{"compound": "polar orthorhombic (Pca21) ZrO2 with La on 6.25% of the cation sites and compensating vacancies on 1.56% of the O sites", "system": "(111) film at 0% biaxial strain, one quasi-random Zr30La2O63 cell, uniform polarization reversal through the tetragonal structure", "method": "r²SCAN+rVV10", "remark": "this method missed its lab check; real films switch at far lower fields", "homogeneous-switching coercive field from the path's steepest slope, forward [MV/cm]": 8.6, "backward-switching intrinsic Ec, from the steepest gradient of the energy–polarization path [MV/cm]": 3.2}
{"compound": "polar orthorhombic (Pca21) ZrO2 with Lu on 6.25% of the cation sites and compensating vacancies on 1.56% of the O sites", "system": "(001) film at 0% biaxial strain, one quasi-random Zr30Lu2O63 cell, uniform polarization reversal with the polar and spacer layers swapping roles", "method": "r²SCAN+rVV10", "remark": "this method missed its lab check; real films switch at far lower fields", "homogeneous-switching coercive field from the path's steepest slope, forward [MV/cm]": 7.7, "backward-switching intrinsic Ec, from the steepest gradient of the energy–polarization path [MV/cm]": 6.4}
{"compound": "wurtzite-phase AlN in which 12.5% of the cations are replaced by magnesium and 12.5% by zirconium, with the substituents filling entire cation columns along the polar axis", "system": "σ = 0, Al36Mg6Zr6N48 cell, uniform +P → layered hexagonal → −P switching", "method": "DFT (PBEsol)", "remark": "the same calculation in r2SCAN+rVV10 missed its lab check; real films switch at far lower fields", "homogeneous-switching coercive field from the path's steepest slope, forward [MV/cm]": 18.1, "backward-switching intrinsic Ec, from the steepest gradient of the energy–polarization path [MV/cm]": 17.5}
{"compound": "polar o-Hf0.5Zr0.5O2 co-doped with cation-site La (6.25%) and anion-site H (3.12%)", "system": "zero pressure, single Hf15Zr15La2O62H2 SQS realization, uniform (no nucleation or domain walls) switching via Pbcm with through-plane O displacement past the cations", "method": "r²SCAN+rVV10", "remark": "this method missed its lab check; real films switch at far lower fields", "homogeneous-switching coercive field from the path's steepest slope, forward [MV/cm]": 15.3, "backward-switching intrinsic Ec, from the steepest gradient of the energy–polarization path [MV/cm]": 15.1}
{"compound": "orthorhombic Pca2₁ Hf0.5Zr0.5O2", "system": "(101) layer under equibiaxial strain of +2%, one Hf16Zr16O64 special quasi-random cell, domain-wall-free switching through Pbcm with oxygen displaced across the cation layers", "method": "DFT (PBEsol)", "remark": "the same calculation in r2SCAN+rVV10 missed its lab check; real films switch at far lower fields", "homogeneous-switching coercive field from the path's steepest slope, forward [MV/cm]": 17.9, "backward-switching intrinsic Ec, from the steepest gradient of the energy–polarization path [MV/cm]": 17.9}
{"compound": "wurtzite-type ZnO with calcium substituted on 8.33% of the cation sites", "system": "biaxially strained (+1%) (0001) film, single Zn44Ca4O48 SQS, coherent polarization reversal through the layered hexagonal phase", "method": "DFT-LDA", "remark": "the same calculation in r2SCAN+rVV10 missed its lab check; real films switch at far lower fields", "homogeneous-switching coercive field from the path's steepest slope, forward [MV/cm]": 23.1, "backward-switching intrinsic Ec, from the steepest gradient of the energy–polarization path [MV/cm]": 23.1}
{"compound": "polar orthorhombic (Pca21) HfO2 with La on 6.25% of the cation sites and V on 6.25% of the cation sites", "system": "stress-free, one quasi-random Hf28La2V2O64 cell, uniform polarization reversal through the tetragonal structure", "method": "DFT (PBEsol)", "remark": "the same calculation in r2SCAN+rVV10 missed its lab check; the tetragonal structure is distorted; real films switch at far lower fields", "homogeneous-switching coercive field from the path's steepest slope, forward [MV/cm]": 8.8, "backward-switching intrinsic Ec, from the steepest gradient of the energy–polarization path [MV/cm]": 10.5}
{"compound": "polar o-ZrO2 co-doped with cation-site La (3.12%) and anion-site Cl (1.56%)", "system": "at zero stress, one Zr31LaO63Cl SQS realization, spatially uniform switching, roles of polar and spacer layers exchanged", "method": "DFT (PBEsol)", "remark": "the same calculation in r2SCAN+rVV10 missed its lab check; another path to the same state is lower; real films switch at far lower fields", "homogeneous-switching coercive field from the path's steepest slope, forward [MV/cm]": 13.0, "backward-switching intrinsic Ec, from the steepest gradient of the energy–polarization path [MV/cm]": 10.3}
{"compound": "polar orthorhombic (Pca21) ZrO2 with C on 1.56% of the anion sites and compensating vacancies on 1.56% of the O sites", "system": "uniform P → −P switching, polar ↔ spacer layer conversion, unstressed Zr32CO62 cell", "method": "DFT-LDA", "remark": "the same calculation in r2SCAN+rVV10 missed its lab check; real films switch at far lower fields", "homogeneous-switching coercive field from the path's steepest slope, forward [MV/cm]": 9.3, "backward-switching intrinsic Ec, from the steepest gradient of the energy–polarization path [MV/cm]": 6.3}
{"compound": "polar orthorhombic Hf0.5Zr0.5O2 (space group Pca2_1) with 3.12% of the cations replaced by Si and 3.12% by Ce", "system": "zero pressure, single Hf15Zr15SiCeO64 SQS realization, uniform (no nucleation or domain walls) switching via Pbcm with through-plane O displacement past the cations", "method": "DFT (r2SCAN)", "remark": "the same calculation in r2SCAN+rVV10 missed its lab check; real films switch at far lower fields", "homogeneous-switching coercive field from the path's steepest slope, forward [MV/cm]": 25.8, "backward-switching intrinsic Ec, from the steepest gradient of the energy–polarization path [MV/cm]": 19.3}
{"compound": "wurtzite Al0.67Sc0.33N with 2.08% Hf on the cation sublattice and 2.08% C on the anion sublattice", "system": "unstressed, one Al31Sc16HfCN47 SQS, uniform polarity inversion across the flat-layer hexagonal state", "method": "DFT-LDA", "remark": "the same calculation in r2SCAN+rVV10 missed its lab check; real films switch at far lower fields", "homogeneous-switching coercive field from the path's steepest slope, forward [MV/cm]": 7.9, "backward-switching intrinsic Ec, from the steepest gradient of the energy–polarization path [MV/cm]": 6.9}
{"compound": "polar o-HfO2 co-doped with cation-site Y (3.12%) and anion-site H (1.56%)", "system": "zero pressure, single Hf31YO63H SQS realization, uniform (no nucleation or domain walls) switching via Pbcm with through-plane O displacement past the cations", "method": "DFT (PBEsol)", "remark": "the same calculation in r2SCAN+rVV10 missed its lab check; real films switch at far lower fields", "homogeneous-switching coercive field from the path's steepest slope, forward [MV/cm]": 17.5, "backward-switching intrinsic Ec, from the steepest gradient of the energy–polarization path [MV/cm]": 17.6}
{"compound": "polar orthorhombic HfO2 (space group Pca2_1) with 3.12% of the cations replaced by Ca and 6.25% by Ta", "system": "at zero stress, one Hf29Ta2CaO64 SQS realization, spatially uniform switching, roles of polar and spacer layers exchanged", "method": "DFT (PBEsol)", "remark": "the same calculation in r2SCAN+rVV10 missed its lab check; another path to the same state is lower; real films switch at far lower fields", "homogeneous-switching coercive field from the path's steepest slope, forward [MV/cm]": 14.9, "backward-switching intrinsic Ec, from the steepest gradient of the energy–polarization path [MV/cm]": 13.7}
{"compound": "polar orthorhombic Pca21 phase of HfO2 codoped with nitrogen on 1.56% and fluorine on 1.56% of the anion sites", "system": "uniform P → −P switching, polar ↔ spacer layer conversion, unstressed Hf32O62NF cell", "method": "DFT-LDA", "remark": "the same calculation in r2SCAN+rVV10 missed its lab check; another path to the same state is lower; real films switch at far lower fields", "homogeneous-switching coercive field from the path's steepest slope, forward [MV/cm]": 22.6, "backward-switching intrinsic Ec, from the steepest gradient of the energy–polarization path [MV/cm]": 18.1}
{"compound": "polar orthorhombic ZrO2 (space group Pca2_1) with 6.25% of the cations replaced by La and 6.25% by Nb", "system": "(001) layer under equibiaxial strain of 0%, one Zr28La2Nb2O64 special quasi-random cell, domain-wall-free switching through Pbcm with oxygen displaced across the cation layers", "method": "DFT (PBEsol)", "remark": "the same calculation in r2SCAN+rVV10 missed its lab check; real films switch at far lower fields", "homogeneous-switching coercive field from the path's steepest slope, forward [MV/cm]": 14.0, "backward-switching intrinsic Ec, from the steepest gradient of the energy–polarization path [MV/cm]": 13.8}
{"compound": "polar orthorhombic (Pca21) Hf0.5Zr0.5O2 with Ce on 12.5% of the cation sites", "system": "(001) layer under equibiaxial strain of 0%, one Hf14Zr14Ce4O64 special quasi-random cell, domain-wall-free switching through Pbcm with oxygen displaced across the cation layers", "method": "DFT-LDA", "remark": "the same calculation in r2SCAN+rVV10 missed its lab check; real films switch at far lower fields", "homogeneous-switching coercive field from the path's steepest slope, forward [MV/cm]": 15.8, "backward-switching intrinsic Ec, from the steepest gradient of the energy–polarization path [MV/cm]": 16.1}